AlN(10-10), with one F on each top Al and one H on each top N, after adsorbing 6.5 HF per nm², removal of one surface atom as AlF3(g), cell area 0.93 nm²
functional: RPBE//r2SCAN+rVV10
remark: not checked against measurements; a rebuilt layer, which a real surface needn't reach; an upper bound
removal energy at the easiest site found, with any ligands taken from the surface: 1.99 eV

substitutional Y on the Al site at the 180° domain wall lying in the (21-30) plane of wurtzite AlN, inversion domain boundary (IDB*) stepping via migration of its kinks, kink spacing 2½ cells, +2% biaxial strain normal to the polar axis, q = 0, 82 Å² of wall per defect
functional: PBEsol on r2SCAN+rVV10 geometries
remark: not checked against measurements
defect–wall interaction energy, with attraction counted as positive: 0.157 eV
absolute difference in defect energy between the two domains: 0.000 eV

amorphous InGaZnO4 quenched at 270 K/ps, In atom (bonded to 5 O; to 6 O without the defect; 2.64 Å from the defect) at interstitial H (charge -1; as H on metal; nearest metals Ga at 1.5 Å, Zn at 2.5 Å, In at 2.6 Å, Zn at 2.9 Å and In at 3.3 Å)
functional: HSE06 on r2SCAN geometries
remark: such values missed their lab check, which had only other elements; a learned potential made the glass; usually not the lowest form at this charge
quadrupole coupling constant C_Q of ¹¹⁵In: 285 MHz

the product complex of the gas-phase ligand exchange GaF3 + Si2H6 → GaHF2 + SiH3SiH2F, singlet
functional: ωB97X-D3(BJ)
Ga–F separation for the bond that undergoes scission in the reaction: 2.09 Å
MBO(Ga–F) for the bond broken during the reaction: 0.28
Si–H separation for the bond that undergoes scission in the reaction: 4.31 Å
MBO(Si–H) for the bond broken during the reaction: 0.00
gallium–hydrogen distance for the bond that the reaction forms: 1.54 Å
Mayer bond order (MBO) of the Ga–H bond created during the reaction: 0.97